{"formula": "amorphous gallium zinc oxide with an atomic Ga:Zn ratio of 5:1", "case": "Ga atom (neighbours O at 1.90, 1.93, 2.00 and 2.08 Å; H at 1.63 Å; nearest metal Ga at 2.85 Å; 1.63 Å from the defect) at interstitial H (charge -1; as H on metal; nearest metals Ga at 1.6 Å, Ga at 1.6 Å, Ga at 2.9 Å, Ga at 3.0 Å and Ga at 3.3 Å)", "xc": "r²SCAN", "remark": "not checked against measurements; a learned potential made the glass; usually not the lowest form at this charge; without the cell's charged background, about 0.2 eV higher per unit of positive charge; with the core hole its sign may differ", "ΔEB(Ga 1s, initial state) with respect to the pristine-film Ga average [eV]": 0.21, "Ga 1s BE shift (initial state only, same atom, defective minus pristine) [eV]": 0.17}